DFT results

We ran RPBE//rev-vdW-DF2 on adsorbed AlH(CH₃)₂ splitting into adsorbed AlH(CH₃) and CH₃ on θ-CuAl₂(101) (Al/Cu-terminated) (remark: it probably has a faster way to split) and found that its E_TS − E_IS, with the adsorbed reactant as initial state is 0.36 eV and its saddle-point energy with respect to the gaseous reactant is -0.40 eV.

We ran PBEsol ΔSCF on r2SCAN+rVV10 geometries on a C atom (in C6H18N3Zr; bonded to 3 H and N; one of 6 alike) of the adsorbed product of the step O-H* + Zr(NMe2)4 → O-Zr(NMe2)3* + HNMe2 on OH/H-terminated Ge(100)-(2×1) (one of each per dimer, all OH on the same side of the dimer row) (adsorbate coverage of 0.78 per nm²) (remark: its lab check passed, but had no case like this; the product may have lower forms) and found that its E_B(C 1s) (adsorbate-free surface E_vac = 0, calibrated to one experimental line) is 290.32 eV.

When zb-Al₀.₇₅Sc₀.₂₅N:Zn,Hf with Zn on 4.17% and Hf on 4.17% of cation sites (relaxed lattice parameters and positions (zero stress), one Al₃₂Sc₁₂Hf₂Zn₂N₄₈ SQS, no configurational averaging) is calculated with HSE06 on r2SCAN+rVV10 geometries (remark: not checked against measurements), the energy relative to the wurtzite phase is 112.5 meV per formula unit.

We ran rev-vdW-DF2//r2SCAN+rVV10 on the reaction H2Se(g) → SeH* + H* (dissociative adsorption; SeH goes to the In atom and H to the As atom) at two bonded surface atoms (bare In and bare As) on clean InAs (110) (1.57 nm² surface cell) (remark: r2SCAN+rVV10 missed its lab check on barriers) and found that its activation energy with respect to the adsorbed reactant is 0.76 eV, its transition state energy with respect to the isolated reactants is 0.03 eV and its energy barrier of the reverse step is 0.94 eV.

We ran PBEsol on adsorbed atomic O on the (110) surface of NiAl (Pm-3m) (unreconstructed, with the step along [1-11], on the vicinal (5 4 -1) surface with terraces 10.5 Å wide, one O per 9.9 Å of step, with O in the terrace's middle, bonded to 2 Al of the terrace and 1 Ni of the terrace) (remark: converged only to about 0.04 eV) and found that its Δφ relative to the clean surface, minimum of its 2 distinct values is 0.05 eV and its Δφ relative to the clean surface, maximum of its 2 distinct values is 0.06 eV.

When an O atom (bonded to 3 In and 1 Zn at 2.05 to 2.17 Å) in a-InZnO (In:Zn = 2:1) (defect-free, melt-quenched sample 3) is calculated with r2SCAN with semicore states (remark: such values missed their lab check; a learned potential made the glass), the oxygen-17 quadrupolar coupling C_Q is 1.71 MHz.

When Co_{Y} in YAG (Al₅Y₃O₁₂) is calculated with r2SCAN with HSE06 band edges (remark: this method missed its lab check on levels), the ZPL energy for electron capture by the 0 charge state is 4.03 eV, the reorganization energy for electron capture by the q = 0 defect is 0.91 eV, the average vibrational quantum for electron capture by a centre of charge 0 is 71 meV, the S (Huang–Rhys, lower bound) for e⁻ capture at q = 0 is 12.8, the classical nonradiative multiphonon (NMP) barrier for electron capture in charge state 0 is 2.69 eV and the emission bandwidth at 300 K for electron capture by a center of charge 0 is 0.64 eV.

We ran HSE06 on Mg on Hf's site next to Ta on Hf's site in monoclinic HfO2 (P21/c) (in its lowest form at each charge) (remark: the supercell may bias an open shell's anisotropy; not checked against measurements) and found that its dΔE_f/dε for (001) in-plane biaxial strain (positive in tension), q = -2, ε_F = 0 at the VBM is -21 meV/% and its formation energy strain slope, uniaxial tension ∥ [100], q = -2, E_F − E_VBM = 0 is -77 meV/%.

We ran r2SCAN on HSE06 geometries on B_{Si}–Mg_{Si} in beta-Si₃N₄ (#176) (charge 0, spin 1/2, about C1 symmetry, nucleus: N with 1 N at 1.44 Å, 1 Si at 1.85 Å and 1 Mg at 2.06 Å, with the most spin) and found that its ¹⁴N quadrupole coupling constant e²qQ/h is -6.05 MHz and its site spin magnetisation (Voronoi-cell integration) is 0.707 electrons.

We ran PW6B95-D3(BJ)//ωB97X-D3(BJ) on the gas-phase ligand exchange MoCp2Cl2 + BH3 → MoHCp2Cl + BH2Cl (remark: not checked against measurements) and found that its heat of reaction ΔH at 298 K is -50.5 kJ/mol.

When substitutional nitrogen (N_O) near the interface in an amorphous Al₂O₃-on-InGa₃Zn₂O₈ stack, both layers amorphous (distance to interface 1 = 5.2 Å, in a-Al₂O₃, Al coordination number 4) is calculated with HSE06 (remark: one site in one model; shallow levels aren't counted; includes a wider rearrangement of the stack; a more oxidized form may be more stable), the q(E_F = E_VBM), a-InGa₃Zn₂O₈ is 5 e and the stable defect charge for the Fermi level at the bottom of the conduction band of amorphous InGa₃Zn₂O₈ is -1 e.

We ran HSE06 on F_{O}–Ti_{Ga} in monoclinic Ga₂O₃ (charge +1, spin 1/2, on the O site with 3 Ga at a mean 1.91 Å and the Ga site with 6 O at a mean 2.00 Å, about C1 symmetry, nucleus: Ga with 5 O at 1.91 to 2.00 Å, 3.25 Å from the atom with the most spin) and found that its e²qQ/h for ⁶⁹Ga is 29.3 MHz, its asymmetry of the EFG tensor is 0.06, its site spin magnetisation (Voronoi-cell integration) is 0.002 electrons, its PAW-sphere s spin population of the atom is 0.002 electrons and its p-projected spin magnetization within the atom's PAW sphere is 0.001 electrons.

When O on N's site with added H near the interface of Al2SiO5 on GaN(0001) (4.1 Å into the GaN from interface 1, the Ga face, (0001), of GaN against Al2SiO5) is calculated with HSE06 (remark: one site in one model; one charge is only metastable; its depth differs with its charge; this method missed its lab check), the Fermi level position above the GaN VBM where the stable charge state changes between +2 and +1 is 3.59 eV.

When atomic Cl adsorbed on Rh(211) precovered with 3.7 P per nm² (1.07 nm² cell) is calculated with rev-vdW-DF2, the shortest Cl-Rh distance (adsorbate Cl, surface Rh) is 2.37 Å.

We ran r2SCAN with a full core hole on an O atom (neighbours Ga at 1.82 Å (which has 4 O), Ga at 1.88 Å (4 O), Zn at 1.99 Å (4 O)) in a-GaZnO (Ga:Zn = 5:1) (quenched, defect-free, sample ID 3, 1 eV broadening applied, energy calibrant: measured ZnO peak) (remark: such values missed their lab check; a learned potential made the glass) and found that its oxygen K-edge photoabsorption onset (defined by σ reaching 0.25 Mb) is 532.80 eV, its O K-edge XAS intensity-weighted average energy (IWAE, 528–548 eV) is 538.75 eV, its energy of the 1st of 4 peaks in the oxygen K-edge X-ray absorption spectrum is 534.6 eV, its absorption peak position E_peak at the O K edge (peak 2 of 4) is 537.3 eV, its energy of the 3rd of 4 peaks in the O K-edge XAS spectrum is 543.6 eV and its 4th peak energy in O K-XANES (of 4 peaks) is 546.2 eV.

We ran RPBE on Th diffusion along the Σ3 (112)[1-10] symmetric tilt grain boundary in fcc Ir (remark: the same calculation in r2SCAN missed its lab check) and found that its energy penalty for substitutional occupancy by Th relative to its most stable state there is 0.21 eV and its energy of the Th–vacancy complex on Ir sites above the most stable Th configuration there is 0.00 eV.

We ran HISS + one-dimensional multiphonon theory with HSE06 coupling on vanadium (V, which isn't a vacancy) on Si's site next to a vacancy of C in 4H-SiC (P63mc) (on the hexagonal site of C and the hexagonal site of Si, net spin 1 μB at charge +2 and 2 μB at charge +1, in a metastable form at charge +2) (remark: such values missed their lab check badly, and real capture can be far faster) and found that its σ_p (direct multiphonon, 300 K, q = +1) is 6.1e-18 cm².

We ran r2SCAN+rVV10 on a surface Ta atom (bonded to 10 Ta, and to S of the adsorbate; level with the adsorbate-free surface's top heavy atom; one of 3 alike) beside reacted H2S (split into S (on Ta) and 2 × H (on Ta)) on pristine Ta(110) (adsorbate coverage of 0.81 per nm²) (remark: other products may be lower) and found that its shortest Ta–Ta bond length is 2.77 Å, its Ta-Ta bond length (max) is 3.52 Å and its Ta(surface)-S(adsorbate) bond distance is 2.42 Å.

We ran PBEsol on the band of the antisymmetric Ga-N stretch of N bonded to three Ga and Hf (mixed with the skeletal bend at Ga bonded to four N; the 3rd highest in wavenumber of 3 such; 3 modes per cell) at the reacting site after the step Hf(NMe2)4 → Hf(NMe2)3* + NMe2* on bare GaN(10-10) (1.0 nm² cell) (remark: not checked against measurements; the product may have lower forms; rough, from few k-points) and found that its infrared intensity per cell, sum of the two in-plane polarizations is 780 km/mol.

We ran optB88-vdW//rev-vdW-DF2 on H transfer to the surface (H₂O* → OH* + H*) on the Si-terminated (112) slab of tetragonal WSi₂ with a preadsorbed O layer of 14.5 atoms nm⁻² (surface cell area 1.24 nm²) (remark: the same calculation in rev-vdW-DF2 missed its lab check on clean surfaces' barriers; the surface itself rearranges; the layer rearranges into a higher form than its reference, and a lower one may exist; the layer has a lower arrangement that the search missed; may include a further rebuilding of the surface; only an estimate, as no saddle converged) and found that its E_TS − E_IS, with the adsorbed reactant as initial state is 1.58 eV.

We ran RPBE on Co on the Al sublattice at the Σ7 (321)[1̄11] symmetric tilt GB of CsCl-ordered RuAl (Γ = 1/1.00 atoms/nm²) (remark: not checked against measurements) and found that its impurity segregation energy at the most favourable site with respect to a substitutional lattice site in bulk RuAl (negative = exothermic) is -0.44 eV.

We ran r2SCAN+rVV10 on the band of the symmetric Mo-Cl stretch of Cl bonded to Mo (mixed with the motion of the slab's own bonds; one mode per cell) at the reacting site before the step O-MoCl4* + H2O → O-MoCl3(OH)* + HCl (earlier: MoCl5 binds at O-H and loses Cl as HCl) on hydroxylated α-Al₂O₃(0001) (15.3 bridging OH/nm²) (cell area 1.4 nm²) (remark: less sure, as it couples to atoms that were held) and found that its share of the assigned vibration in the band is 73 %.

We ran r2SCAN on Si₃Ge (space group P-4m2) in which Zn replaces 2.08% of the Si atoms (7.5×10²⁰ cm⁻³) (ordered alloy, periodic array of neutral dopants, site beside 2 Si and 2 Ge, at the undoped r2SCAN lattice, a competing form, moved to the site beside 4 Si, site symmetry -42m) (remark: not checked against measurements) and found that its relative energy versus the ground-state form with site point symmetry mm2 is 0.18 eV, its mean bond distance between the zinc atom and its first neighbours is 2.368 Å and its displacement of the Zn atom from its ideal lattice site is 0.00 Å.

We ran RPBE on r2SCAN+rVV10 geometries on a tetragonal-phase (P4mm) PbTiO₃ (001) capacitor with a SrO-ended SrRuO₃(001) lower electrode and a Pd(001) upper electrode, shorted (17 cation planes thick, ending in TiO2, cubic perovskite SrRuO3 and fcc Pd strained to fit the film, abrupt single-domain model, polarized toward the top interface) (remark: the same calculation in HSE06 missed its lab check; sensitive to spin; a band edge is near the Fermi level in r2SCAN+rVV10, so carriers may spill into the film) and found that its n-type SBH (polarization away from the interface) is 1.17 eV, its E_C − E_F at the interface that the polarisation points towards is -0.04 eV, its hole barrier height for polarization directed away from the interface is 0.48 eV and its hole Schottky barrier height with polarization pointing toward the interface is 1.69 eV.

When the reaction Mo(CH2CHCH2)Cp(CO)2* + H* → MoCp(CO)2* + CH3CHCH2* on Mo(111) is calculated with rev-vdW-DF2 (remark: this method puts whole depositions too far uphill), the reaction energy at infinite separation of the adsorbed species is -0.34 eV.

We ran rev-vdW-DF2//r2SCAN+rVV10 on the reaction Sn* + THF(g) → Sn(THF)* at a top Sn atom (originally bonded to 6 F) on SnF₄(001) slab (1.65 nm² surface cell) (remark: not checked against measurements) and found that its energy of reaction for ligand uptake is -1.48 eV.

When chlorine interstitial (Cl_i) in a-In-Ga-Zn-O with In:Ga:Zn = 5:1:6 (mean across sites) is calculated with HSE06 (remark: a learned potential made the glass; not checked against measurements; a lower hop is often missed; one hop doesn't show how mobile it is), the lowest barrier to a single site-to-site hop of Cl, q = -1 is 1.57 eV.

We ran B3LYP-D4/C-PCM on the second transition state in the aqueous cleavage of the Hf-O bond of Hf(OH)3-OAl(OH)2(H2O) (a cluster model of doped or mixed HfO2) by F⁻ (3 further explicit waters, etchant at 1 mol/L, a path on which the metal first binds the new group; at this point: Hf-O breaks) and found that its interatomic distance r(Hf-O) for the bond to the departing group is 2.893 Å.

We ran PBEsol ΔSCF on r2SCAN+rVV10 geometries on a C atom (in C2H6In; bonded to 3 H and In; one of 2 alike) of the adsorbed product of the step InMe3 → InMe2* + Me* on pristine Pt(111) (adsorbate coverage of 0.94 per nm²) (remark: not checked against measurements; the program warned about the relaxation's electronic state; the product may have lower forms) and found that its work-function-corrected C 1s BE shift (adsorbate-free surface Φ added) relative to C coordinated to 3 H and one In in trimethylindium (TMI) vapor is -1.05 eV.

When an ordered monolayer of the phosphonic acid C12H27O3P (R-PO(OH)2 → RPO3H* + ½ H2, R = dodecyl) on pristine Ru(101̄0) is calculated with r2SCAN+rVV10 on rev-vdW-DF2 geometries (remark: this kind of calculation missed its lab check), the packing density with the lower energy per molecule (3.49 vs. 4.36) is 4.36 molecules/nm².

We ran TASK on Si on C's site near the interface of nitrided SiO2 on the polar faces of 4H-SiC (0.7 Å into the 4H-SiC from interface 1, the Si face, (0001), of 4H-SiC against nitrided SiO2, at a site bonded to 4 Si) (remark: one site in one model; includes a wider rearrangement of the stack; its rebonding leaves an atom further out short of a bond; not converged with the cell's size; the same calculation in HSE06 missed its lab check) and found that its U_eff (q = +3) is -1.83 eV.

We ran r2SCAN on Mg diffusion along the coincidence interface of Cu(111) with Ti(0001) (matched at 4:3 surface cells, rotated by 30°, Ti strained by -0.6% and -0.6%) (remark: this method missed its lab check; an idealized interface) and found that its energy penalty for substitutional occupancy by Mg relative to its most stable state there is 0.00 eV, its energy of the Mg–vacancy complex on Cu sites above the most stable Mg configuration there is 0.50 eV and its energy penalty for Mg as an interstitial or interstitialcy relative to its most stable state there is 0.97 eV.